Simulation summary

At the r²SCAN level, a neutral Mn antisite on the Zn site in Mn-Au-Zn compound MnAu5Zn2 (space group Pbam) (32-atom host supercell, chemical potentials taken from the elemental phases) shows a formation energy E_f of -0.27 eV.
At the r2SCAN+D3(BJ)-ATM+SOC level, a neutral Ta antisite on the Ru site (next to 4 Ta and 4 Ti) in Ti-Ta-Nb-Ru compound Ti3Ta2NbRu6 (space group P-3m1) (36-atom host supercell, chemical potentials taken from the elemental phases) shows a formation energy E_f of 0.37 eV.